First-principles data

[r2SCAN meta-GGA] scandium ruthenium carbide Sc3RuC4 (space group Immm): Sc 3d orbital occupancy per atom = 1.8, E_F-referenced center of mass of the occupied Sc 3d partial DOS = -3.25 eV, Ru 4d orbital occupancy per atom = 7.1, E_F-referenced center of mass of the occupied Ru 4d partial DOS = -2.95 eV, C 2p orbital occupancy per atom = 3.3, E_F-referenced center of mass of the occupied C 2p partial DOS = -4.75 eV